Compound & Space group & Method & Result \\
\hline
NaLiC2O4 & No. 2 & r²SCAN+rVV10 & mass per unit volume 2.39 g/cm³; E_coh per atom 5.39 eV atom⁻¹ \\
Ni3Be2 & No. 139 & r²SCAN & mass per unit volume 7.13 g/cm³; formation energy with respect to competing phases 10 meV per atom; E_coh per atom 4.67 eV atom⁻¹; density of states at the Fermi level 0.51 per eV per atom \\